DFT results

A 2D sheet of PSb (R3m) (number of layers: 1) was studied in rVV10, where its calculated Eg^dir equals 2.004 eV.